DFT results

| formula | symmetry | system | functional | result |
|---|---|---|---|---|
| tetragonal Ir1 N1 P1 U1 | P4/nmm, No. 129 | - | r2SCAN meta-GGA | formation energy from the elements -1.02 eV atom⁻¹ |
| tetragonal As1 Mn1 Pd1 | P4/nmm, No. 129 | compare: mixture | BEEF-vdW | formation energy calculated with the BEEF-vdW functional -0.249 eV atom⁻¹; Bayesian error estimate for the energy of formation (BEEF-vdW) 0.157 eV atom⁻¹; spread in the energy relative to the mixture of competing phases 65 meV atom⁻¹; fraction of the ensemble in which it is lower in energy than the mixture of competing phases 23 % |